{"formula": "CaNd2ZrN4", "sg": "Fmm2", "xc": "r²SCAN, of the electrons alone, at long wavelengths", "birefringence δ": 0.120, "refractive index": 2.854}
{"formula": "Mn2FeSi", "sg": "F-43m", "xc": "r2SCAN", "incompressibility [GPa]": 136}